First-principles data

[B3LYP-D4/C-PCM] the third transition state in the aqueous cleavage of the In-O bond of [In(OH)3-OSi(OH)3]⁻ (a cluster model of a silicate of In) by HF2⁻, 3 further explicit waters, etchant at 1 mol/L, a path on which the metal first binds the new group; at this point: In-O breaks and 2 H transfers (remark: continuum solvation is poor at so high a charge): r(In–O_leaving) = 2.441 Å, magnitude of the imaginary vibrational frequency = 1134 cm⁻¹
[B3LYP-D4/C-PCM] InCl2(H2O)–OIn(OH)2(H2O) molecule in water, starting structure, before any attack on the bond at the dash: r(In–O_leaving) = 2.118 Å